Computed values

We ran DFT (PBEsol) on the (110) cubic BiNa3 surface (8.1-Å-thick slab) and found that its E_surf is 0.41 J/m2.
We ran PET-MAD-S 1.6 (machine-learned potential) on the (11-20) surface of Pb3SSeTe [P3m1] (4.4 Å film) and found that its E_surf is 0.21 J/m2.
We ran PBE+D3(BJ) on the (010) ordered In0.8Al0.2As0.4Sb0.6 surface [Cm, no. 8] (6.7-Å-thick slab) (remark: doubtful: it includes the strain energy of another functional's geometry) and found that its E_surf is 0.66 J/m2.
We ran DFT (PBE) on the (11-20) CN2Nb3 surface [P-6m2, no. 187] (6.0-Å-thick slab) and found that its E_surf is 2.70 J/m2.
We ran MACE-MPA-0 (machine-learned potential) on the (110) BeCo2Ti surface [Fm-3m, no. 225] (7.9-Å-thick slab) and found that its E_surf is 2.27 J/m2.
When the (110) CaH2 surface [Fm-3m, no. 225] (17.1-Å-thick slab) is calculated with DFT (PBEsol), the E_surf is 0.64 J/m2.
When the (11-20) ordered Mg0.5Zn0.5O surface [P3m1, no. 156] (9.9-Å-thick slab) is calculated with revPBE (remark: doubtful: it includes the strain energy of another functional's geometry), the E_surf is 0.99 J/m2.
When the (10-10) surface of InScO3 [P63/mmc] (12.0 Å film) is calculated with DFT (PBE), the E_surf is 1.05 J/m2.
We ran DFT-LDA on the (11-20) surface of NaBiS2 [R-3m] (6.0 Å film) (remark: doubtful: it includes the strain energy of another functional's geometry) and found that its E_surf is 0.78 J/m2.
When the (010) BiGe2SbTe5 surface [Cm, no. 8] (12.1-Å-thick slab) is calculated with LAK (remark: doubtful: it includes the strain energy of another functional's geometry), the E_surf is 0.08 J/m2.
We ran WC on the (0001) GaInO3 surface [R-3, no. 148] (9.5-Å-thick slab) (remark: doubtful: it includes the strain energy of another functional's geometry) and found that its E_surf is 1.18 J/m2.
We ran PET-OMAD-S (machine-learned potential) on the (001) ordered Sc0.8In0.2N surface [I4/m, no. 87] (6.8-Å-thick slab) and found that its E_surf is 1.19 J/m2.
We ran MACE-MPA-0 (machine-learned potential) on the (110) CoRuSi2 surface [P4/mmm, no. 123] (4.1-Å-thick slab) and found that its E_surf is 1.41 J/m2.
When the (010) marcasite-type FeP2 surface [Pnnm, no. 58] (11.3-Å-thick slab) is calculated with DFT (r2SCAN) (remark: doubtful), the E_surf is 1.82 J/m2.
When the (110) surface of TiNbRu2 [Fm-3m] (4.4 Å film) is calculated with PET-OMAD-S (machine-learned potential), the E_surf is 2.11 J/m2.
We ran PET-MAD-S 1.6 (machine-learned potential) on the (11-20) NW surface [P6_3mc, no. 186] (4.3-Å-thick slab) and found that its E_surf is 1.60 J/m2.